[GGA-PBEsol] AlMn2O6(10-10) slab (space group P-31m), 12.2 Å film: surface energy σ = 1.9 J m⁻²
[WC] ZnPdTi2 (space group I4/mmm), substitutional Zr impurity at the Ti site, 1 in 18: electronic DOS in a window of about ±0.4 eV centered on the Fermi energy = 1.139 states/eV per atom
[r²SCAN+D3(BJ)] Mo2BaF8(010) slab (space group Immm), 8.3 Å film (remark: not the ground state): maximum local spin moment = 1.929 Bohr magnetons
[DFT-LDA] Mg6Cd15Sb2Te19 (space group Cm), close pair (remark: doubtful): calculated largest eigenvalue gap in the neighborhood of the Fermi level = 0.492 eV
[DFT-LDA] MoRuNi, (010) film, about 8 Å thick (on the ordered crystal's own axes), with Co for the outermost Ni: net magnetization = 0.2 μB per atom
[HSE] CuPt3(110) slab (space group P4/mmm), 5.8 Å film: calculated Eg = 0.0 eV
[GGA-PBEsol] In3AuCo (space group P3m1): lowest optical-branch frequency at the BZ center (negative for an imaginary mode) = 70.61 cm^-1
[HISS] Mo3NbSe4Te4 (space group P3m1): electronic DOS in a window of about ±0.4 eV centered on the Fermi energy = 0.244 states/eV per atom
[rVV10] Mo2TiSe6 (space group P3m1), substitutional Te impurity at the Se site (site 6 of 6), 1 in 24: ΔE_sub = 0.6 eV
[GGA-PBEsol] Zn3LaMg2 (space group P6/mmm): electronic DOS in a window of about ±0.4 eV centered on the Fermi energy = 0.444 states/eV per atom
[r²SCAN] NaCl-type GaTe, substitutional Zn impurity at the Ga site, 1 in 27 (remark: doubtful): ΔE_sub = -0.3 eV
[HSE] TiAlN2 (space group I-42d), Ga substituting for Al, 1 in 8 (remark: doubtful: the cells may differ in a second way, such as a distortion that only some of them made, so their differences needn't come from the stated change): electronic DOS in a window of about ±0.4 eV centered on the Fermi energy = 0.169 states/eV per atom